## Li2YScSe4 in P2/m, neutral Li-on-Y antisite, 32-atom cell, from the pure elements
r²SCAN+D3(BJ) results
E_f: 5.26 eV

## SnTaS2Se2 in P-3m1, #164, neutral tin antisite on the tantalum site, supercell size: 24 atoms, reference: pure elements
HSE06+D3(BJ) results
remark: doubtful: it includes the strain energy of another functional's geometry
E_f: 1.77 eV

## intermetallic Ag4Cu3 in R-3m, #166, neutral copper vacancy (next to 12 Cu), Ag-rich case, periodic cell with 28 atoms
DFT (r2SCAN) results
E_f: 1.39 eV

## intermetallic VPt4Ni3 in I4/mmm, #139, neutral interstitial hydrogen atom, supercell size: 32 atoms, reference: pure elements
DFT (r2SCAN) results
remark: doubtful
E_f: 0.34 eV

## CaH4SeO6 in C2/c, #15, neutral oxygen vacancy (next to 2 H), supercell size: 24 atoms, reference: pure elements
optB88-vdW results
E_f: 3.57 eV

## intermetallic RuPt2Ni2Al5 in P4mm, #99, neutral platinum antisite on the nickel site (14-fold site), supercell size: 40 atoms, reference: pure elements
hybrid DFT (HSE06) results
remark: doubtful: it includes the strain energy of another functional's geometry
E_f: -0.96 eV

## Cu3Au-type Cu3Pt, neutral copper vacancy, Cu-rich case, periodic cell with 32 atoms
MACE-MPA-0 (machine-learned potential) results
E_f: 1.21 eV

## In6NPAs4 in C2, #5, neutral indium vacancy (site 2 of 3), supercell size: 36 atoms, reference: pure elements
hybrid DFT (HSE06) results
remark: doubtful: it includes the strain energy of another functional's geometry
E_f: 4.30 eV